[r2SCAN] MoOs3 in Pmmn, ε_biax = +0.75% in the (100) plane: unit-cell parameter a = 4.345 angstrom, b-axis length = 5.550 angstrom, c = 4.819 angstrom, density ρ = 19.05 g/cm³, average nearest-neighbor distance = 2.695 angstrom, shortest Mo nearest-neighbour distance = 2.698 angstrom
[HSE06] CdCuNaS2 in P3m1, at p = 6 GPa: unit-cell parameter a = 3.902 angstrom, c = 6.951 angstrom, density ρ = 4.765 g/cm³, average nearest-neighbor distance = 2.460 angstrom, shortest Cd nearest-neighbour distance = 2.483 angstrom, largest Cd–ligand distance in the first coordination shell = 2.516 angstrom